Computed values

unsupported (111) nanosheet comprising 2 cationic layers of m-ZrO2 (P21/c), H2O adsorbed on both faces, 4 per 49 Å² on each / r²SCAN on r²SCAN+rVV10 geometries (remark: not checked against measurements; sensitive to the arrangement of H) / absolute value of the vacuum-level discontinuity across the film: 0.02 eV
substrate-free Hf0.5Zr0.5O2 film 2 cation layers thick, cut parallel to the (101) plane of the tetragonal P42/nmc crystal, 4 H2O adsorbed on each side of the slab per 45 Å² cell, Hf and Zr on alternating planes, indexed to a 3.6 × 3.6 × 5.2 Å bulk cell / HSE06 on r²SCAN+rVV10 geometries (remark: not checked against measurements; sensitive to the arrangement of H) / absolute value of the vacuum-level discontinuity across the film: 0.03 eV / change in ionization potential relative to the bare film (from the bulk VBM, averaged over both surfaces): -1.68 eV
substrate-free HfO2 film 6 cation layers thick, cut parallel to the (001) plane of the tetragonal P42/nmc crystal, hkl in the 3.6 × 3.6 × 5.2 Å cell setting, NH-for-O substitution at 2 per 25 Å² on each face / r²SCAN on r²SCAN+rVV10 geometries (remark: not checked against measurements; it may have no barrier to the lower form; sensitive to the arrangement of H; only metastable) / absolute value of the vacuum-level discontinuity across the film: 0.00 eV